{"formula": "Ag4SF2", "sg": "I4/mmm", "xc": "rev-vdW-DF2", "volume [Å³/atom]": 19.1}